Simulation summary

| Formula | Symmetry | System | Method | Mean distance to the closest neighbouring atom [Å] | Mean distance d_avg of the 4 nearest atoms from the As site [Å] |
|---|---|---|---|---|---|
| aluminum orthoarsenate (AlAsO4) | P3_221, #154 | in the AlPO4 lattice | PBE | 1.721 | 1.713 |